| crystal | space group | case | theory | remark | result |
|---|---|---|---|---|---|
| triclinic MgAl$_{2}$TeSe$_{3}$ | P1, no. 1 | temp. 300 K | r2SCAN+rVV10 | - | median mean free path Λ of thermal energy carriers 90 nm; median v$_{g}$ (heat carriers) 2.2 km/s; median phonon scattering time for heat-carrying modes 37 ps |
| Ba3MgTaNbO9 | P3m1 | - | r²SCAN | signs depend on the cell's orientation | electro-optic coefficient r$_{51}$ 1.96 pm/V; electro-optic coefficient r$_{22}$ 1.27 pm/V; electro-optic coefficient r$_{13}$ 0.95 pm/V; electro-optic coefficient r$_{33}$ 0.75 pm/V |